First-principles data

r2SCAN meta-GGA gives a Zn atom (with a share of the trapped electrons; neighbours O at 2.01, 2.02, 2.20 and 2.35 Å; nearest metal Zn at 2.38 Å; 4.31 Å from the defect) at interstitial H (charge -1; as a hydroxyl; nearest metals Zn at 2.5 Å, Ga at 2.7 Å, Zn at 2.7 Å, In at 2.8 Å and Zn at 2.8 Å) in amorphous InGaZnO4 (remark: such values missed their lab check; a learned potential made the glass; metals trap two of the electrons, and in HSE06 such forms are almost never as stable as charge +1; includes a lasting rearrangement of the glass) a quadrupole coupling C_Q of ⁶⁷Zn of 16.1 MHz and a field-gradient asymmetry η of 0.31.